DFT results

Zn2HfSiO6 (space group R3) was studied in Hartree-Fock (remark: doubtful: it includes the strain energy of another functional's geometry), where its ΔE_mix vs. R3c ZnHfO3 and R3c ZnSiO3 equals 9.258 meV atom⁻¹.